Computed values

Q: What does HSE06 give for tetragonal ordered Ba0.5Sr0.5Zr0.5Ti0.5O3 (space group P4/nmm, #129)?
A: The calculated minimum direct band gap is 3.95 eV, the ρ_calc is 5.76 g/cm3 and the energy relative to competing phases is 24 meV/atom.

Q: What does HSE06 give for CsLaS2 (space group R3m)?
A: The calculated minimum direct band gap is 3.70 eV.